Calculated properties

Hf2GaAl6 in C2/m
functional: r2SCAN
ε$_{2}$^inter(3 eV): 22
ε$_{2}$^inter(5 eV): 8.8

C$_{19}$H$_{16}$ClNO$_{2}$ in P$\bar{1}$
functional: r2SCAN+SOC
spin splitting ΔE$_{VB}$: 0.00 meV
valence-band linear Rashba/Dresselhaus spin-splitting coefficient: 0.00 eV Å
conduction-band spin splitting Δ$_{c}$: 0.00 meV
spin-splitting parameter α of the conduction band: 0.00 eV Å

Sr$_{2}$MoO$_{4}$ in Immm
functional: r2SCAN+U
partial DOS of Sr 4d states at E$_{F}$ per eV and Sr atom: 0.015
partial DOS of Mo 4d states at E$_{F}$ per eV and Mo atom: 0.42
partial DOS of O 2p states at E$_{F}$ per eV and O atom: 0.050

Cu$_{2}$C$_{4}$N$_{2}$H$_{3}$SCl in P$\bar{1}$
functional: r2SCAN+rVV10
elastic modulus c$_{24}$: -5.3 GPa
elastic modulus c$_{25}$: 10.2 GPa
elastic modulus c$_{26}$: -21.2 GPa
elastic modulus c$_{34}$: -1.8 GPa
elastic modulus c$_{35}$: -5.3 GPa
elastic modulus c$_{36}$: -0.2 GPa

Ca$_{4}$SbI$_{5}$ in C2/m
functional: HSE06
calculated smallest direct band-gap energy E$_{g}$,dir: 2.22 eV
bandgap calculated with spin–orbit coupling (SOC): 2.10 eV
calculated smallest same-k valence-to-conduction gap with SOC: 2.16 eV

Li$_{2}$TcGaH$_{6}$ in Cm
functional: r2SCAN shifted to the HSE06 gap
static index of refraction (electronic only): 2.16
high-frequency dielectric constant ε$_{∞}$: 4.68
refractive index n (λ = 589 nm): 2.27
zero-frequency electronic birefringence Δn(0): 0.564
birefringence at 589 nm: 0.701
V-number: 14

SrLa2MgCo in P4/mmm
functional: r2SCAN
zz component of the Sr electric-field-gradient tensor in its principal axis system: 0.47 ×10²¹ V/m²
asymmetry parameter η of the Sr EFG tensor: 0.00
magnitude of C$_{Q}$(Sr): 3.49 MHz
highest Sr NQR frequency: 0.582 MHz
zz component of the La electric-field-gradient tensor in its principal axis system: -3.43 ×10²¹ V/m²
asymmetry parameter η of the La EFG tensor: 0.22

Ag$_{3}$CoBr$_{2}$Cl$_{6}$ in P$\bar{1}$
functional: r2SCAN+U
site-resolved magnetic moment (Co): 2.66 μB
site-resolved magnetic moment (Br): 0.04 μB

Pr$_{2}$Ta$_{3}$O$_{8}$Se$_{2}$ in Pnnm
functional: r2SCAN
remark: 4f levels left out
E above hull: 0.0 meV atom⁻¹
crystallographic density D$_{x}$: 8.15 g/cm³
SOC-corrected formation energy: -2.987 eV per atom

Y4ScSe5 in I4/m
functional: r2SCAN
volume: 23.2 Å^3/atom

Ba$_{5}$LaS$_{6}$ in C2/m
functional: r2SCAN+rVV10
elastic modulus c$_{46}$: 14.9 GPa

Li$_{3}$MnTi$_{2}$Se$_{6}$ in P$\bar{1}$
functional: r2SCAN
total magnetic moment per atom: 0.00 μ_B/atom

Ag$_{3}$FeV$_{2}$O$_{8}$ in C2/c
functional: r2SCAN+U shifted to the HSE06 gap
direct absorption onset at α = 1 μm⁻¹: 2.90 eV
calculated onset energy in excess of the band gap E$_{g}$: 0.08 eV
direct absorption onset at α = 10 μm⁻¹: 3.35 eV
589 nm absorption coefficient due to k-conserving transitions: 0.00 per μm
ideal solar conversion efficiency of a 0.5 micron thick PV cell without phonon-assisted absorption: 5.6 %

Ba$_{2}$In$_{7}$Si in P$\bar{4}$m2
functional: r2SCAN
spectral reflectance R(λ) at 450 nm: 63 %
spectral reflectance R(λ) at 550 nm: 58 %
spectral reflectance R(λ) at 633 nm: 59 %
spectral reflectance R(λ) at 650 nm: 59 %

Hf$_{2}$VMn$_{3}$ in R$\bar{3}$m
functional: r2SCAN
size of the spin moment per hafnium atom with spin-orbit interaction included: 0.60 μB
size of the spin moment per vanadium atom with spin-orbit interaction included: 1.82 μB
size of the spin moment per manganese atom with spin-orbit interaction included: 2.71 μB
total m$_{s}$ (with SOC): 3.79 μB per formula unit

LaAl$_{11}$ in I4$_{1}$/amd
functional: r2SCAN
mean La Bader volume: 23.5 Å3
mean Al Bader volume: 17.6 Å3